First-principles data

r²SCAN gives Ta2WMoSi8 (Cmm2) an atomic volume of 14 Å3/atom.